Compound, Symmetry, Theory, Hyperbolic spectral bandwidth Δ(ħω) [eV], Mean imaginary part of the interband dielectric function from 800 to 2500 nm
monoclinic Pd4 Sn3 Y1, "Pm, #6", r2SCAN, 0.00, 44